Computed values

Formula  Case  Theory  Remark  Thermodynamic transition level ε(+4/+3) relative to the valence band maximum of amorphous In3GaZn2O8 [eV]  Thermodynamic transition level ε(+3/+2) relative to the valence band maximum of amorphous In3GaZn2O8 [eV]  Thermodynamic transition level ε(+2/+1) relative to the valence band maximum of amorphous In3GaZn2O8 [eV]
an O vacancy with added S near the interface of amorphous HfO2 on amorphous In3GaZn2O8  0.1 Å into the amorphous HfO2 from interface 1  TASK  one site in one model; a metastable level in HSE06; the glass itself may hold the carrier; includes a wider rearrangement of the stack; the same calculation in HSE06 missed its lab check  0.54  0.32  1.46